DFT results

Within HSEsol+SOC, the Ru2WSi(1 1 0) surface (P4/mmm, no. 123) (thickness t = 4.0 Å) (remark: doubtful: it includes the strain energy of another functional's geometry) is found to have a surface energy of 3.18 J/m².
Within r2SCAN+rVV10, Si4Se3S (C2, no. 5) is found to have a formation energy of -0.33 eV per atom.
Re incorporated on the Mg sublattice in NiAs-type MgTe (on 1 of 18 sublattice sites) was studied in r2SCAN+rVV10 (remark: doubtful: it includes the strain energy of another functional's geometry), where its substitution energy equals 4.87 eV.
Within MACE-MPA-0 (machine-learned potential), IrBaO5 (P-1, no. 2) is found to have a bulk modulus of 37 GPa.
Lu3Sb3TeO12 (P1, no. 1) was studied in r2SCAN+D3(BJ), where its energy of mixing from Sb6TeO12 and Lu6TeO12 in the R-3 structure equals 39.80 meV/atom.
Within rVV10, a neutral Sc vacancy defect (4-fold site) in Sc2I3 (C2/m, no. 12) (supercell size: 30 atoms, chemical potential limit: Sc-rich) is found to have a formation energy of 2.23 eV.
Within GGA-PBEsol, Sb incorporated on the Ag sublattice in AgRhTe4 (P2/m, no. 10) (on 1 of 4 sublattice sites) is found to have a substitution energy of -0.04 eV.
Within GGA-PBEsol, Pt incorporated on the Pd sublattice (site 1 of 3) in AlGa3Pd4La2 (C222, no. 21) (on 1 of 12 sublattice sites) is found to have a substitution energy of -0.35 eV.
Within GGA-PBEsol, the ZrMgSe2(11-20) surface (P63/mmc, no. 194) (thickness t = 9.3 Å) is found to have a calculated band gap of 0.00 eV.
Within r2SCAN meta-GGA, substitutional Ta (site 2 of 2) in ST12 Ge (x_Ta = 4.17%) is found to have a calculated widest gap near the Fermi level of 0.282 eV and a calculated gap between filled and empty levels of 0.000 eV.
Al2GaB2P4N (Imm2, no. 44) was studied in GGA-PBEsol, where its formation energy equals -0.33 eV per atom.
LaCe2Sn3Bi6 (C2/m) was studied in GGA-PBEsol, where its mean distance from La to its 12 nearest neighbours equals 3.425 Å and its mean distance from Ce to its 12 nearest neighbours equals 3.401 Å.